- wurtzite zinc oxide (No. 186), Vac$_{\mathrm{Zn}}$–S$_{\mathrm{O}}$ complex, charge -2, atom: S with 3 Zn at 2.24 to 2.25 Å, part of the defect: r2SCAN ΔSCF (remark: such values missed their lab check, which had only other elements) S 2p core-level binding energy shift relative to substitutional S on the O site in charge state 0 -1.30 eV, initial-state contribution to the S 2p core-level shift relative to substitutional S on the O site in charge state 0 -1.19 eV, final-state relaxation contribution to the S 2p BE shift (reference: S on the O sublattice at charge 0) -0.11 eV